First-principles data

Task: estimate the rev-vdW-DF2 result for the band of the antisymmetric C-H stretch of CH3 bonded to N (the higher in wavenumber of 2 such; 5 modes per cell) at the reacting site after the step O-SiMe3* + Sn(NMe2)4 → O-Sn(NMe2)3* + SiMe3(NMe2) (earlier: SiMe3(NMe2) binds at O-H and loses NMe2 as HNMe2) on hydroxylated α-cristobalite SiO2(101) (single silanols, 4.9 OH/nm²) (slab model with a cell area of 1.6 nm²) (remark: not checked against measurements; the product may have lower forms).
Answer: IR intensity per cell from the dynamic dipole normal to the surface 6.5 km/mol

Task: estimate the rev-vdW-DF2 result for the band of the Ga-O stretch of OH bonded to Ga and Mo (one mode per cell) at the reacting site after the step O-H* + MoO2Cl2 → O-MoO2Cl* + HCl on amorphous InGaZnO4 surface carrying 6.9 × 10¹⁴ OH/cm² (slab model with a cell area of 1.2 nm²) (remark: not checked against measurements; one small patch, and a learned potential made the glass; the product may have lower forms).
Answer: IR intensity per cell from the dynamic dipole normal to the surface 16 km/mol

Task: estimate the rev-vdW-DF2 result for the band of the antisymmetric deformation of CH3 bonded to C (mixed with the antisymmetric deformation of CH3 bonded to N; 12 modes per cell) at the reacting site after the step N-H* + Mo(NtBu)2(NMe2)2 → N-Mo(NtBu)2(NMe2)* + HNMe2 on β-phase Si3N4 (0001) surface with areal densities of 6.0 NH2/nm² and 6.0 NH/nm² (slab model with a cell area of 1.5 nm²) (remark: not checked against measurements; the product may have lower forms).
Answer: IR intensity per cell from the dynamic dipole normal to the surface 7.2 km/mol

Q: What does DFT (PBEsol) give for the band of the antisymmetric C-H stretch of CH3 bonded to N (one mode per cell) at the reacting site after the step Ge-H* + Hf(NEtMe)4 → Ge-NEtMe* + HfH(NEtMe)3 on Ge(100)-(2×1):H with one H bonded to each Ge of every dimer (slab model with a cell area of 1.3 nm²) (remark: not checked against measurements; the product may have lower forms; rough, from few k-points)?
A: The IR band intensity per simulation cell (sum over both field directions parallel to the surface) is 7.8 km/mol.

Task: estimate the DFT (PBEsol) result for the band of the N-C stretch of CH3 bonded to N (mixed with the C-C stretch of CH3 bonded to C; N-C stretch of CH2 bonded to C and N; 2 modes per cell) at the reacting site after the step N-H* + Hf(NEtMe)4 → N-Hf(NEtMe)3* + HNEtMe on NH2/H-terminated Si(100)-(2×1) (one of each per dimer, all NH2 on the same side of the dimer row) (slab model with a cell area of 1.2 nm²) (remark: not checked against measurements; the product may have lower forms; rough, from few k-points).
Answer: IR band intensity per simulation cell (sum over both field directions parallel to the surface) 130 km/mol

Q: What does rev-vdW-DF2 give for the band of the bend of CH bonded to two C and Co (mixed with the C-C stretch of CH bonded to two C and Co; the highest in wavenumber of 6 such; 2 modes per cell) at the reacting site after the step CoCp(CO)2 → Co(C5H5)(CO)* + CO* on bare Ir(111) (1.0 nm² cell) (remark: not checked against measurements; the product may have lower forms)?
A: The IR intensity per cell from the dynamic dipole normal to the surface is 0.4 km/mol.

Q: What does r2SCAN+rVV10 give for the band of the bend of OH bonded to two Hf (mixed with the motion of the slab's own bonds; the 5th highest in wavenumber of 5 such; one mode per cell) at the reacting site before the step O-H* + RuCp2 → O-Ru(C5H5)* + CpH on (-111) facet of monoclinic HfO2 hydroxylated to 2.3 terminal and 2.3 bridging OH sites per nm² (slab model with a cell area of 1.3 nm²) (remark: not checked against measurements)?
A: The IR intensity per cell from the dynamic dipole normal to the surface is 21 km/mol.

Q: What does DFT (PBEsol) give for the band of the O-H stretch of OH bonded to two Al (one mode per cell) at the reacting site before the step O-SiMe3* + TiCl4 → O-TiCl3* + SiMe3Cl (earlier: SiMe3(NMe2) binds at O-H and loses NMe2 as HNMe2) on hydroxylated α-Al2O3(0001) slab bearing 15.3 bridging OH per square nanometer of surface (slab model with a cell area of 1.4 nm²) (remark: not checked against measurements)?
A: The IR intensity per cell from the dynamic dipole normal to the surface is 1.1 km/mol.

Task: estimate the r2SCAN+rVV10 result for the band of the bend of OH bonded to Hf and Zn (the lower in wavenumber of 2 such; one mode per cell) at the reacting site after the step O-H* + HfCl4 → O-HfCl3* + HCl on hydroxylated wurtzite ZnO(0001), with 5.6 bridging OH per nm² (1.1 nm² cell) (remark: not checked against measurements; the slab has an unscreened polarization field; the product may have lower forms).
Answer: IR intensity per cell from the dynamic dipole normal to the surface 0.6 km/mol